Computed values

| Compound | Case | Method | Remark | Energy relative to the polar o-phase (Pca2_1) film [meV per formula unit] |
|---|---|---|---|---|
| tetragonal (P42/nmc) Hf0.5Zr0.5O2 with Ge on 6.25% of the cation sites | clamped to the polar phase's (001) plane at +2% biaxial strain, in its own lowest orientation, one quasi-random Hf15Zr15Ge2O64 cell | DFT (LDA) | the same calculation in r2SCAN+rVV10 missed its lab check; the tetragonal cell is distorted, and is tetragonal only on average | -7.3 |